Simulation summary

PET-OMat-S (machine-learned potential) gives Sn2Si2Ge3C [Cm] (+1.5% biaxial strain in the (100) plane) an energy relative to the unstrained cell of 3.896 meV/atom and a mean in-plane stress, positive in tension of 1.845 GPa.
PBE+D3(BJ) predicts that trigonal InGa₃Te₂Se₂ [P3m1, trigonal] ((0001) biaxial strain, ε = -2.4%) has an energy relative to the unstrained cell of 9.789 meV/atom and a mean in-plane stress, positive in tension of -2.331 GPa.
PBE gives tetragonal Ti₂AlCu [P4/mmm, tetragonal] (at the lattice parameters of Ti₂CoCu) a calculated band gap of 0.00 eV.
PET-OMat-S+D3(BJ) (machine-learned potential) gives trigonal Zn₆SSe₃Te₂ [P3m1, trigonal] (remark: without LO-TO splitting) a top optical phonon of 315 cm-1.